compound  system  theory  remark  core-level In 3d binding-energy shift (relative to its element's mean in the defect-free film) [eV]
low-density amorphous InGaZnO4 (5.24 g/cm³)  In atom (neighbours O at 2.04, 2.13, 2.14, 2.18 and 2.30 Å; nearest metal Zn at 3.14 Å; 3.21 Å from the defect) at interstitial H (charge +1; as a hydroxyl; nearest metals Zn at 2.5 Å, Zn at 2.6 Å, Zn at 2.6 Å, In at 2.7 Å and In at 3.2 Å)  HSE06 ΔSCF on r2SCAN geometries  not checked against measurements; a learned potential made the glass; includes a lasting rearrangement of the glass; without the cell's charged background, about 0.2 eV higher per unit of positive charge  -0.11